Computed values

DFT (PBEsol) gives Ga4In2PAs5 (space group #25) (-2.4% uniaxial strain parallel to [001]) an atomic volume of 24 Å³/atom.